Q: What does PBE give for hexagonal silicon carbide (P-6m2)?
A: The mean density of states in a window of roughly ±0.2 eV centred on EF is 0.288 states/eV per atom, the average electron speed at the Fermi level is 10.81 10⁵ m/s and the energy difference ΔE with respect to the Cm phase is 574.5 meV/atom.

Q: What does PBE give for tetragonal Ti₄CN (I-4m2) (+1% uniaxial strain along [100])?
A: The mean density of states in a window of roughly ±0.2 eV centred on EF is 0.536 states/eV per atom.

Q: What does PW91 give for CsCl-type ScRu (-1.5% biaxial strain in the (001) plane)?
A: The mean density of states in a window of roughly ±0.2 eV centred on EF is 0.910 states/eV per atom and the average electron speed at the Fermi level is 5.152 10⁵ m/s.

Q: What does PBE give for orthorhombic Nb₄CN₃ (Pmm2) (at 12 GPa)?
A: The mean density of states in a window of roughly ±0.2 eV centred on EF is 0.371 states/eV per atom.

Task: estimate the PBE result for a freestanding sheet of SrZrTe₆ (+2.4% biaxial strain in its plane).
Answer: mean density of states in a window of roughly ±0.2 eV centred on EF 0.476 states/eV per atom, strain energy 14.35 meV/atom and average in-plane stress (tensile positive) 3.572 N/m

Task: estimate the PBE result for trigonal InAl₃N₃As (P3m1) (+3% biaxial strain in the (0001) plane).
Answer: mean density of states in a window of roughly ±0.2 eV centred on EF 0.113 states/eV per atom

Q: What does WC give for Heusler Co₂FeSi (remark: doubtful)?
A: The mean density of states in a window of roughly ±0.2 eV centred on EF is 0.875 states/eV per atom and the degree of spin polarisation around EF is -56.53 %.

Task: estimate the r2SCAN result for trigonal In₂BSb₃ (P-3m1) (+2% biaxial strain in the (11-20) plane, other dimensions held).
Answer: mean density of states in a window of roughly ±0.2 eV centred on EF 0.418 states/eV per atom and half-trace of the in-plane stress tensor (compression negative) 1.734 GPa

Q: What does PBE+D3(BJ) give for hexagonal NbMoS₄ (P-6m2) (+4.5% biaxial strain in the (0001) plane)?
A: The mean density of states in a window of roughly ±0.2 eV centred on EF is 0.499 states/eV per atom, the strain energy is 55.08 meV/atom and the half-trace of the in-plane stress tensor (compression negative) is 9.950 GPa.

Task: estimate the MS2 result for PtSn4 (Ccce) (-3% uniaxial strain along [001]).
Answer: mean density of states in a window of roughly ±0.2 eV centred on EF 0.368 states/eV per atom

Task: estimate the RPBE result for fcc niobium.
Answer: mean density of states in a window of roughly ±0.2 eV centred on EF 1.538 states/eV per atom and average electron speed at the Fermi level 4.830 10⁵ m/s

Task: estimate the PBE result for trigonal VSiC₂ (P3m1).
Answer: mean density of states in a window of roughly ±0.2 eV centred on EF 0.418 states/eV per atom

Task: estimate the PBE result for cubic AlCu (Pm-3m) (at 6 GPa).
Answer: mean density of states in a window of roughly ±0.2 eV centred on EF 0.317 states/eV per atom

Task: estimate the LDA result for Nb3Ga (Pm-3m) (remark: doubtful: the k-mesh, or the interpolation on it, may be too coarse).
Answer: mean density of states in a window of roughly ±0.2 eV centred on EF 1.122 states/eV per atom and average electron speed at the Fermi level 3.409 10⁵ m/s

Task: estimate the r²SCAN+rVV10 result for trigonal RuWCrN₃ (P3m1).
Answer: mean density of states in a window of roughly ±0.2 eV centred on EF 0.552 states/eV per atom

Q: What does PBE+D4 give for InGaNSb (Pm)?
A: The mean density of states in a window of roughly ±0.2 eV centred on EF is 0.237 states/eV per atom.

Q: What does LDA give for δ-tungsten carbide?
A: The mean density of states in a window of roughly ±0.2 eV centred on EF is 0.148 states/eV per atom.

Task: estimate the revPBE result for rhombohedral tantalum carbide (R3m).
Answer: mean density of states in a window of roughly ±0.2 eV centred on EF 0.445 states/eV per atom

Task: estimate the vdW-DF-cx result for monoclinic TaMoAs₂I₂ (Cm) (+2% uniaxial strain along [010]) (remark: doubtful).
Answer: mean density of states in a window of roughly ±0.2 eV centred on EF 0.375 states/eV per atom

Task: estimate the RPBE result for TiMoN (I-4m2).
Answer: mean density of states in a window of roughly ±0.2 eV centred on EF 0.543 states/eV per atom

Q: What does PBEsol give for cubic WCu₂Al (Fm-3m) (remark: doubtful)?
A: The mean density of states in a window of roughly ±0.2 eV centred on EF is 1.008 states/eV per atom and the largest atomic spin magnetic moment is 0.406 μB.

Task: estimate the LDA result for hexagonal Mn₂SbAs (P-6m2).
Answer: mean density of states in a window of roughly ±0.2 eV centred on EF 0.550 states/eV per atom, average electron speed at the Fermi level 3.580 10⁵ m/s, degree of spin polarisation around EF -12.35 % and largest atomic spin magnetic moment 3.069 μB

Task: estimate the PBE+SOC result for orthorhombic LiCaAlAs₂ (Pmmm).
Answer: mean density of states in a window of roughly ±0.2 eV centred on EF 0.450 states/eV per atom

Q: What does LDA give for tetragonal HfCoNiSi₂ (I-4m2) (+1.5% biaxial strain in the (100) plane, other dimensions held)?
A: The mean density of states in a window of roughly ±0.2 eV centred on EF is 0.781 states/eV per atom and the largest atomic spin magnetic moment is 0.000 μB.